We ran TASK on N on O's site near the interface of SiO2 on Si(001) (0.3 Å into the Si from interface 2, at a site bonded to 2 Si) (remark: one site in one model; one charge is only metastable; includes a wider rearrangement of the stack; its depth differs with its charge; the same calculation in HSE06 missed its lab check) and found that its defect level (+1/0) above E$_{V}$ of silicon is -0.65 eV. We ran DFT-r2SCAN on an interstitial H atom near the interface of a HfSiO$_{4}$ layer on Si(001) (3.7 Å into the Si from interface 1, the upper (001) face of Si against HfSiO4, bonded to 2 Si at charge +1, bonded to 1 Si at charge -1) (remark: one site in one model; its depth differs with its charge; the same calculation in HSE06 missed its lab check) and found that its defect level (+1/-1) above E$_{V}$ of silicon is 0.13 eV. When a (V_N + 2F) defect near the interface of Si$_{2}$N$_{2}$O with the Si(001) substrate (0.2 Å into the Si from interface 1) is calculated with HISS (remark: one site in one model; the same calculation in HSE06 missed its lab check), the defect level (+3/+2) above E$_{V}$ of silicon is 0.02 eV and the defect level (+2/+1) above E$_{V}$ of silicon is 0.45 eV. When a regular Si-Si bond with 2 added H atoms near the Si$_{4}$O$_{5}$N$_{2}$/Si(001) interface (1.0 Å into the Si from interface 1) is calculated with DFT-HSE06 (remark: one site in one model; a metastable level; its rebonding leaves an atom further out short of a bond; the defect moves or rebonds away from this site; this method missed its lab check), the defect level (+2/+1) above E$_{V}$ of silicon is 0.59 eV. When an interstitial H atom near the interface of an Al$_{2}$O$_{3}$ layer on Si(001) (0.2 Å into the amorphous Al2O3 from interface 1, the upper (001) face of Si against Al2O3, bonded to 1 O at charge +1, bonded to 1 Si at charge -1) is calculated with DFT-r2SCAN (remark: one site in one model; a metastable level in HSE06; includes a wider rearrangement of the stack; its rebonding leaves an atom further out short of a bond; not converged with the cell's size; its depth differs with its charge; the same calculation in HSE06 missed its lab check), the defect level (+1/0) above E$_{V}$ of silicon is 0.42 eV. We ran TASK on an interstitial H atom near the interface of a HfO$_{2}$ layer on Si(001) (0.5 Å into the Si from interface 2, the lower (001) face of Si against HfO2, bonded to 1 O at charge +1, bonded to 2 Hf at charge -1) (remark: one site in one model; its depth differs with its charge; the same calculation in HSE06 missed its lab check) and found that its defect level (+1/-1) above E$_{V}$ of silicon is 0.75 eV.